Simulation summary

Si(100)-(2×1):H with one H bonded to each Si of every dimer, band of the bend of CH bonded to two C and Si (mixed with the bend of CH bonded to two C; C-C stretch of CH bonded to two C; the 3rd highest in wavenumber of 3 such; one mode per cell) at the reacting site after the step Si-H* + CoCp2 → Si-C5H5* + CoH(C5H5), 1.2 nm² cell | PBEsol (remark: not checked against measurements; the product may have lower forms) | absolute IR intensity A per cell (E-field perpendicular to the surface) 3.2 km/mol
amorphous HfO2 surface carrying 6.7 × 10¹⁴ OH/cm², band of the bend of OH bonded to two Hf (mixed with the Hf-O stretch of OH bonded to two Hf; the 4th highest in wavenumber of 4 such; one mode per cell) at the reacting site after the step O-H* + HfCl4 → O-HfCl3* + HCl, 1.2 nm² cell | r²SCAN+rVV10 (remark: not checked against measurements; one small patch, and a learned potential made the glass; the product may have lower forms) | absolute IR intensity A per cell (E-field perpendicular to the surface) 16 km/mol
GaN(10-10) with OH and H coadsorbed one per site on all first-layer Ga and N atoms respectively, band of the Ga-O stretch of OH bonded to Ga (mixed with the antisymmetric Ga-N stretch of NH bonded to three Ga; 6 modes per cell), 1.0 nm² cell | PBEsol (remark: not checked against measurements) | absolute IR intensity A per cell (E-field perpendicular to the surface) 110 km/mol
α-cristobalite SiO2(101) surface with 4.9 single silanol groups per nm², band of the bend of OH bonded to B (mixed with the Si-O stretch of O bonded to B and Si; B-O stretch of O bonded to B and Si; the highest in wavenumber of 3 such; one mode per cell) at the reacting site before the step B-O-H* + Hf(NMe2)4 → B-O-Hf(NMe2)3* + HNMe2 (earlier: BCl3 binds at O-H and loses Cl as HCl, then H2O replaces the grafted group's Cl with OH, releasing HCl (twice)), 1.6 nm² cell | rev-vdW-DF2 (remark: not checked against measurements) | absolute IR intensity A per cell (E-field perpendicular to the surface) 61 km/mol
surface-hydroxylated α-Al2O3(0001) with bridge-bonded OH at an areal density of 15.3 nm⁻², band of the O-H stretch of OH bonded to two Al (2 modes per cell) at the reacting site before the step O-H* + (O)2HfCl2* → (O)3HfCl* + HCl (earlier: HfCl4 binds at O-H and loses Cl as HCl, then the grafted group loses Cl as HCl to another O-H), 1.4 nm² cell | rev-vdW-DF2 (remark: not checked against measurements) | absolute IR intensity A per cell (E-field perpendicular to the surface) 22 km/mol
β-phase Si3N4 (0001) surface with areal densities of 6.0 NH2/nm² and 6.0 NH/nm², band of the wag of NH2 bonded to Hf and Si (the lower in wavenumber of 2 such; one mode per cell) at the reacting site after the step N-HfCl2(NH2)* + NH3 → N-HfCl(NH2)2* + HCl (earlier: HfCl4 binds at N-H and loses Cl as HCl, then NH3 replaces the grafted group's Cl with NH2, releasing HCl), 1.5 nm² cell | PBEsol (remark: not checked against measurements; the product may have lower forms) | absolute IR intensity A per cell (E-field perpendicular to the surface) 20 km/mol
AlN(10-10) with NH2 and H coadsorbed one per site on all first-layer Al and N atoms respectively, band of the symmetric N-H stretch of NH2 bonded to Al and Hf (one mode per cell) at the reacting site before the step N-H* + N-Hf(NH2)3* → (N)2Hf(NH2)2* + NH3 (earlier: HfCl4 binds at N-H and loses Cl as HCl, then NH3 replaces the grafted group's Cl with NH2, releasing HCl (three times)), 0.9 nm² cell | r²SCAN+rVV10 (remark: not checked against measurements) | absolute IR intensity A per cell (E-field perpendicular to the surface) 1.8 km/mol
Ru(0001) surface with a (2×2) overlayer of O in hcp hollows at 0.25 ML coverage, band of the C-C stretch of CH bonded to two C and Pt (mixed with the bend of CH bonded to two C and Pt; antisymmetric deformation of CH3 bonded to Pt; the highest in wavenumber of 4 such; one mode per cell) at the reacting site after the step Pt(MeCp)Me3 → C9H15Pt* + H* (Pt(MeCp)Me3 dissociates at a C-H bond of the ring's methyl), 1.0 nm² cell | PBEsol (remark: not checked against measurements; the product may have lower forms) | absolute IR intensity A per cell (E-field perpendicular to the surface) 0.1 km/mol
bare rhodium (111) substrate, band of the rock of CH3 bonded to two Rh (the lower in wavenumber of 2 such; one mode per cell) at the reacting site before the step Me* + H* → CH4 (earlier: CH4 dissociates at a bond to H), 1.0 nm² cell | r²SCAN+rVV10 (remark: not checked against measurements) | absolute IR intensity A per cell (E-field perpendicular to the surface) 0.0 km/mol
bare molybdenum (110) substrate, band of the symmetric Mo-C stretch of C bonded to three Mo and O (one mode per cell) at the reacting site after the step Ru(dmbd)(CO)3 → Ru(dmbd)(CO)2* + CO* (dmbd = 2,3-dimethylbutadiene), 1.1 nm² cell | PBEsol (remark: not checked against measurements; the product may have lower forms) | absolute IR intensity A per cell (E-field perpendicular to the surface) 0.1 km/mol
m-WO3(001) surface without adsorbates, band of the W-O stretch of O bonded to Mo and W (mixed with the Mo-O stretch of O bonded to Mo and W; Mo-Cl stretch of Cl bonded to Mo; one mode per cell) at the reacting site after the step MoO2Cl2 → MoO2Cl* + Cl*, 1.1 nm² cell | PBEsol (remark: not checked against measurements; the product may have lower forms; less sure, as it couples to atoms that were held; rough, from few k-points) | IIR per cell (in-plane, x + y) 30 km/mol
bare Al(111), band of the Al-Cl stretch of Cl bonded to Al and Mo (mixed with the antisymmetric Mo-Cl stretch of Cl bonded to Al and Mo; Al-Mo stretch of Mo bonded to four Al and four Cl; 3 modes per cell) at the reacting site before the step MoCl4* → MoCl3* + Cl* (earlier: MoCl5 dissociates at its bond to Cl), 1.1 nm² cell | PBEsol (remark: not checked against measurements) | absolute IR intensity A per cell (E-field perpendicular to the surface) 11 km/mol
bare (010) surface of β-Ga2O3, band of the rock of CH3 bonded to Si (the highest in wavenumber of 3 such; 3 modes per cell) at the reacting site after the step SiMe3(NMe2) → SiMe3* + NMe2*, 1.4 nm² cell | PBEsol (remark: not checked against measurements; the product may have lower forms; rough, from few k-points) | IIR per cell (in-plane, x + y) 470 km/mol
bare iridium (111) substrate, band of the rock of SiH2 bonded to three Ir (mixed with the symmetric Ir-Si stretch of SiH2 bonded to three Ir; one mode per cell) at the reacting site before the step SiH3* → SiH2* + H* (earlier: SiH4 dissociates at its bond to H), 1.0 nm² cell | r²SCAN+rVV10 (remark: not checked against measurements; one H had left the Si atom beforehand, which the equation doesn't show) | absolute IR intensity A per cell (E-field perpendicular to the surface) 7.9 km/mol
bare Ge(100), with buckled dimers (p(2×2)), band of the symmetric N-C stretch of CH3 bonded to N (the lower in wavenumber of 2 such; one mode per cell) at the reacting site after the step Hf(NMe2)4 → Hf(NMe2)3* + NMe2*, 1.3 nm² cell | r²SCAN+rVV10 (remark: not checked against measurements; the product may have lower forms) | absolute IR intensity A per cell (E-field perpendicular to the surface) 1.8 km/mol
amorphous InGaZnO4 surface carrying 6.9 × 10¹⁴ OH/cm², band of the rock of CH3 bonded to Ga (2 modes per cell) at the reacting site after the step O-GaMe2* + H2O → O-GaMe(OH)* + CH4 (earlier: GaMe3 binds at O-H and loses Me as CH4), 1.2 nm² cell | PBEsol (remark: not checked against measurements; one small patch, and a learned potential made the glass; the product may have lower forms) | absolute IR intensity A per cell (E-field perpendicular to the surface) 10 km/mol